Calculated properties

compound  case  method  remark  anharmonic wavenumber (Morse estimate) [cm-1]
α-cristobalite SiO2(101) with a single-silanol density of 4.9 nm⁻²  band of the O-H stretch of weakly hydrogen-bonded OH bonded to Si (the lower in wavenumber of 2 such; one mode per cell) at the reacting site before the step O-HfI3* + NH3 → O-HfI2(NH2)* + HI (earlier: HfI4 binds at O-H and loses I as HI), simulation cell of 1.6 nm²  r2SCAN+rVV10  such values missed their lab check in r2SCAN+rVV10; rough for a hydrogen-bonded group  3393